Calculated properties

Q: What does mBEEF give for AsCaIMg (space group R-3m) (remark: doubtful: it includes the strain energy of another functional's geometry)?
A: The E_f is -1.39 eV/atom.

Q: What does rSCAN give for CdLiNaS3SeSn (space group P1) (remark: doubtful: it includes the strain energy of another functional's geometry)?
A: The E_f is -0.95 eV/atom.

Task: estimate the RPA@r²SCAN result for AlCZr2 (space group R3m).
Answer: E_f -0.73 eV/atom

Q: What does PBEsol give for Al2BeSe3Te (space group P1)?
A: The E_f is -0.69 eV/atom.

Task: estimate the PET-OMAD-S (machine-learned potential) result for Al9NbTi2 (space group P-3m1).
Answer: E_f -0.34 eV/atom

Task: estimate the r2SCAN result for MoVW2 (space group Fm-3m).
Answer: E_f -0.08 eV/atom

Task: estimate the r²SCAN+rVV10 result for ordered Mg0.8Zn0.2S0.4Te0.6 (space group R3m).
Answer: E_f -1.14 eV/atom

Q: What does PBEsol+D3(BJ) give for monoclinic germanium monoarsenide (space group C2/m) (remark: doubtful: it includes the strain energy of another functional's geometry)?
A: The E_f is 0.01 eV/atom.

Q: What does SOGGA give for AgRb3Te (space group P63/m)?
A: The E_f is -0.45 eV/atom.

Task: estimate the SCAN result for Au2InSr (space group R-3m).
Answer: E_f -0.73 eV/atom

Task: estimate the vdW-DF2 result for GePtO4 (space group I41md) (remark: doubtful: it includes the strain energy of another functional's geometry).
Answer: E_f -1.06 eV/atom

Task: estimate the r2SCAN result for In3BiTe4 (space group I4/mmm).
Answer: E_f -0.32 eV/atom